At the r2SCAN level, an O atom (neighbours Ga at 1.84 Å (which has 4 O), Zn at 1.97 Å (4 O), Zn at 2.02 Å (3 O), Zn at 2.18 Å (4 O); 2.63 Å from the defect) at an O vacancy holding one H (charge 0; as H on metal; the missing O was bonded to 1 Ga and 3 Zn; nearest metals Zn at 1.7 Å, Zn at 2.0 Å, Ga at 2.2 Å, Zn at 2.7 Å and Zn at 3.0 Å) in non-crystalline Ga-Zn oxide of metal composition Ga:Zn = 1:1 (remark: a learned potential made the glass; it may ionize in a larger cell; this form is never the stable one in HSE06) shows a s-projected atomic spin population (PAW sphere) of 0.010 electrons and a p-orbital spin population in the atom's PAW sphere of 0.040 electrons. At the r2SCAN level, an O atom (neighbours Ga at 1.87 Å (which has 4 O), Ga at 1.88 Å (4 O), Ga at 1.89 Å (3 O); 3.6 Å from the defect) at an O vacancy holding one H (charge 0; as H on metal; the missing O was bonded to 3 Ga; nearest metals Ga at 1.9 Å, Ga at 2.1 Å, Ga at 2.3 Å, Ga at 3.1 Å and Ga at 3.1 Å) in amorphous Ga2O3 (remark: a learned potential made the glass; this form is never the stable one in HSE06) shows a s-projected atomic spin population (PAW sphere) of 0.011 electrons and a p-orbital spin population in the atom's PAW sphere of 0.042 electrons. According to HSE06 on r2SCAN geometries, a Zn atom (neighbours O at 1.93, 2.00 and 2.01 Å; H at 1.82 Å; nearest metal Ga at 2.92 Å; 1.56 Å from the defect) at an O vacancy holding one H (charge 0; as H on metal; the missing O was bonded to 2 Ga and 1 Zn; nearest metals Zn at 1.6 Å, Ga at 2.0 Å, Ga at 2.6 Å, Ga at 3.2 Å and Zn at 3.2 Å) in non-crystalline Ga-Zn oxide of metal composition Ga:Zn = 1:2 (remark: a learned potential made the glass; it may ionize in a larger cell; this form is never the stable one in HSE06) has a s-projected atomic spin population (PAW sphere) of 0.004 electrons, a p-orbital spin population in the atom's PAW sphere of 0.003 electrons and a net spin of d character in the atom's projector augmented-wave sphere of 0.001 electrons. At the HSE06 on r2SCAN geometries level, a Ga atom (neighbours O at 1.79, 1.82, 1.89 and 1.90 Å; nearest metal Ga at 2.89 Å; 4.61 Å from the defect) at an O vacancy with two H 2.3 and 2.4 Å away (charge +1; as H2; the missing O was bonded to 3 Ga; the metals nearest to the vacant site are Ga at 1.7 Å, Ga at 2.6 Å, Ga at 2.8 Å, Ga at 2.9 Å and Ga at 3.4 Å) in non-crystalline Ga-Zn oxide of metal composition Ga:Zn = 5:1 (remark: a learned potential made the glass; this form is never the stable one in HSE06) shows a s-projected atomic spin population (PAW sphere) of 0.001 electrons, a p-orbital spin population in the atom's PAW sphere of 0.001 electrons and a net spin of d character in the atom's projector augmented-wave sphere of 0.000 electrons. According to HSE06 on r2SCAN geometries, a Zn atom (neighbours O at 1.93, 2.06, 2.07 and 2.08 Å; nearest metal In at 3.06 Å; 3.12 Å from the defect) at an O vacancy holding one H (charge 0; as H on metal; the missing O was bonded to 2 In and 2 Zn; nearest metals Zn at 1.9 Å, In at 2.3 Å, In at 2.3 Å, Zn at 2.5 Å and Zn at 3.1 Å) in amorphous InGaZnO_x (In/Ga/Zn molar ratio 3/1/1) (remark: a learned potential made the glass; it may ionize in a larger cell; this form is never the stable one in HSE06) has a s-projected atomic spin population (PAW sphere) of 0.019 electrons, a p-orbital spin population in the atom's PAW sphere of 0.013 electrons and a net spin of d character in the atom's projector augmented-wave sphere of 0.007 electrons. At the r2SCAN level, an In atom (neighbours O at 2.07, 2.08, 2.09, 2.24 and 2.25 Å; nearest metal Zn at 3.13 Å; 4.28 Å from the defect) at an O vacancy holding one H (charge 0; as H on metal; the missing O was bonded to 2 In and 2 Zn; nearest metals In at 2.0 Å, Zn at 2.2 Å, Zn at 2.2 Å, In at 2.2 Å and Ga at 2.7 Å) in amorphous InGaZnO4 of low density (5.24 g/cm³) (remark: a learned potential made the glass; it may ionize in a larger cell; this form is never the stable one in HSE06) shows a s-projected atomic spin population (PAW sphere) of 0.006 electrons, a p-orbital spin population in the atom's PAW sphere of 0.004 electrons and a net spin of d character in the atom's projector augmented-wave sphere of 0.001 electrons. At the r2SCAN level, a Zn atom (neighbours O at 1.88, 1.91, 2.09 and 2.18 Å; nearest metal Ga at 2.90 Å; 5.64 Å from the defect) at an O vacancy with one H 6.0 Å away (charge 0; as H on metal; the missing O was bonded to 1 In and 2 Ga; the metals nearest to the vacant site are In at 2.0 Å, Zn at 2.2 Å, Ga at 2.5 Å, Ga at 3.0 Å and In at 3.1 Å) in amorphous In-Ga-Zn oxide (In:Ga:Zn = 2:3:1) (remark: a learned potential made the glass; this form is never the stable one in HSE06) shows a s-projected atomic spin population (PAW sphere) of 0.007 electrons, a p-orbital spin population in the atom's PAW sphere of 0.019 electrons and a net spin of d character in the atom's projector augmented-wave sphere of 0.030 electrons. At the r2SCAN level, an O atom (neighbours Ga at 1.87 Å (which has 4 O), Ga at 1.97 Å (4 O), In at 2.29 Å (5 O), In at 2.54 Å (6 O); 3.96 Å from the defect) at an O vacancy holding one H (charge 0; as H on metal; the missing O was bonded to 3 In and 1 Ga; nearest metals Ga at 1.7 Å, In at 2.2 Å, In at 2.7 Å, In at 2.8 Å and Ga at 3.5 Å) in non-crystalline In-Ga oxide of metal composition In:Ga = 1:1 (remark: a learned potential made the glass; this form is never the stable one in HSE06) shows a s-projected atomic spin population (PAW sphere) of 0.008 electrons and a p-orbital spin population in the atom's PAW sphere of 0.065 electrons.